Computed values

Within r²SCAN, boron in place of an tantalum atom in amorphous Cu50Ta50 (mean over sites) (remark: this method missed its lab check; a learned potential made the glass; other atoms move most in some hops; some hops don't start from their lowest state; some hops differ from the host atom's; only 1 site gave a value; sites were chosen for an easy hop of the host's atom) is found to have a ΔQ relative to Ta self-diffusion (ΔEm − Eb, vacancy mechanism, Eb > 0 for attraction) of 0.56 eV.
Within PBEsol on r2SCAN geometries, rhenium in place of an tantalum atom in amorphous Cu50Ta50 (mean over sites) (remark: the same calculation in r2SCAN missed its lab check; a learned potential made the glass; only 1 site gave a value; sites were chosen for an easy hop of the host's atom) is found to have a ΔQ relative to Ta self-diffusion (ΔEm − Eb, vacancy mechanism, Eb > 0 for attraction) of 1.49 eV.